## orthorhombic NdKF4(101) surface (Pnma, orthorhombic)
DFT-r2SCAN results
γ_surf: 0.59 J/m^2

## LiPt2Al (P4/mmm)
DFT-r2SCAN results
ρ: 13.17 g/cc
E_compound − E_competing phases: 15 meV atom⁻¹
cohesive energy: 5.13 eV/atom
D(EF): 0.18 per eV per atom

## CdCo3S4 (P-43m)
DFT-HSE06 results
calculated Eg (direct): 3.05 eV

## Cu2MnSn3O8 (R-3m)
r2SCAN+U results
remark: the magnetic order is undecided
maximum local moment m_max: 4.26 μB
magnetization: 0.00 T
absolute DOS spin polarization at EF: 0.00 %
E(lowest non-FM order) − E(FM): -4 meV per magnetic atom

## YZrO2N (P-3m1)
DFT-HSE06 results
calculated Eg (direct): 3.25 eV
calculated Eg (with SOC): 3.25 eV

## ScGe3N5 (I4/m)
DFT-r2SCAN results
ρ: 4.57 g/cc
E_compound − E_competing phases: 72 meV atom⁻¹
cohesive energy: 4.94 eV/atom

## hexagonal Ba3H5 (P63/mcm, hexagonal), no spin
DFT-r2SCAN results
ρ: 4.39 g/cc
cohesive energy: 2.78 eV/atom
D(EF): 0.215 per eV per atom

## trigonal Mn2Zn3Cd3Lu2Tl3LiS13 (P3m1, trigonal)
DFT-HSE06 results
calculated energy gap: 2.08 eV

## monoclinic HgCs2S2 (C2/m, monoclinic)
r2SCAN+rVV10 results
formation enthalpy: -1.02 eV/atom

## monoclinic TiRhCuAgO4 (C2/m, monoclinic)
r2SCAN+U results
remark: the magnetic order is undecided
magnetic moment per atom: 0.05 Bohr magnetons per atom

## tetragonal Zn4Mn4Ba3As4Te5 (P42/mmc, tetragonal)
r2SCAN+rVV10 results
formation enthalpy: -0.90 eV/atom

## Ba2HfNbTe6 (P21/c)
DFT-r2SCAN results
remark: the magnetic order is undecided
magnetic moment per atom: 0.10 Bohr magnetons per atom

## monoclinic Al3LaTe6 (C2/m, monoclinic)
r2SCAN+rVV10 results
ρ: 4.65 g/cc
E_compound − E_competing phases: 91 meV atom⁻¹
cohesive energy: 3.82 eV/atom

## InSbSe3 (P21/m)
r2SCAN+rVV10 results
ρ: 5.95 g/cc
cohesive energy: 3.19 eV/atom
measured: InSbSe3 (α, orthorhombic): density = 6.16 g/cm³

## orthorhombic Sc3Be2O2N3(110) surface (Cmc21, orthorhombic)
DFT-r2SCAN results
γ_surf: 1.26 J/m^2

## monoclinic Sn2SiO6 (P21, monoclinic)
r2SCAN+rVV10 results
ρ: 5.62 g/cc
E_compound − E_competing phases: 45 meV atom⁻¹
cohesive energy: 5.48 eV/atom

## monoclinic Sc2CaSrO5 (P21/m, monoclinic)
DFT-r2SCAN results
mean atomic volume: 12.9 Å^3/atom

## AlB8 (C2/m)
DFT-r2SCAN results
mean atomic volume: 7.9 Å^3/atom

## Sc4BN5 (R-3m)
DFT-r2SCAN results
magnetic moment per atom: 0.00 Bohr magnetons per atom

## monoclinic ErOHSe (C2/m, monoclinic)
r2SCAN+rVV10 results
remark: 4f levels left out
calculated Eg (direct): 2.90 eV

## trigonal Pd2Ni6Co3H5(10-12) surface (P-3m1, trigonal)
DFT-r2SCAN results
γ_surf: 1.56 J/m^2

## monoclinic LiSi2N3 (Cc, monoclinic)
DFT-r2SCAN results
ρ: 3.08 g/cc
E_compound − E_competing phases: 89 meV atom⁻¹
cohesive energy: 5.45 eV/atom

## tetragonal CoSr4N3 (I4/mmm, tetragonal)
PET-OMat, harmonic, on a structure that the potential relaxed and DFT didn't results
minimum optical mode frequency at Γ from a machine-learning force field (MLFF, imaginary modes negative): 52 cm^-1
MLIP highest zone-center phonon frequency without the non-analytical correction: 714 cm^-1
lowest phonon frequency at cell-doubling wavevectors from a machine-learning potential (negative if imaginary): 16 cm^-1
frequency of the most unstable phonon mode with a machine-learned interatomic potential (negative, or 0 if all modes are stable): 0 cm^-1
MLIP maximum phonon frequency: 724 cm^-1
average vibrational frequency calculated with a machine-learned force field: 214 cm^-1

## tetragonal Ga2CoMn(102) surface (P4/mmm, tetragonal)
DFT-r2SCAN results
electron work function: 4.65 eV

## PdGeSb2S6 (P-1)
r2SCAN+rVV10 results
formation enthalpy: -0.33 eV/atom

## monoclinic VFe4Se5 (P21/m, monoclinic)
r2SCAN+rVV10 results
formation enthalpy: -0.47 eV/atom

## cubic VNa7O6 (P213, cubic)
DFT-r2SCAN results
mean atomic volume: 13.9 Å^3/atom

## triclinic Mo2BiO7 (P-1, triclinic)
r2SCAN+rVV10 results
calculated energy gap: 0.00 eV

## orthorhombic MnLi3N2 (Ibam, orthorhombic), double counting: following, bands: r2scan, kelvin: 600
r2SCAN+DMFT at 600 K, paramagnetic results
gap in the paramagnetic DMFT spectral function: 0.0 eV
long-lived local magnetic moment (DMFT): 1.82 μB
instantaneous on-site magnetic moment m_inst (DMFT): 2.51 μB

## monoclinic HfNiY3N5 (Cm, monoclinic)
DFT-r2SCAN results
calculated Eg (direct): 1.00 eV

## orthorhombic B2CO5 (Cmc21, orthorhombic)
DFT-r2SCAN results
formation enthalpy: -1.89 eV/atom

## orthorhombic ZrAgNS (Pmn21, orthorhombic)
DFT-r2SCAN results
elastic shear modulus: 45 GPa
tensile modulus: 118 GPa